Task: estimate the DFT (r2SCAN) result for the point defect Zr_Sc in cubic scandium sesquioxide (on Sc bonded to 6 O at 2.12 Å on average, magnetization 1 μB per cell at charge 0 and 0 μB per cell at charge -1) (remark: one charge is never the lowest (negative U); from an extrapolated curve; such values missed their lab check).
Answer: energy released on relaxing charge state -1 from the equilibrium geometry of charge state 0 to its own 0.73 eV and Huang–Rhys factor S for relaxation in charge state -1 from the geometry of charge state 0 15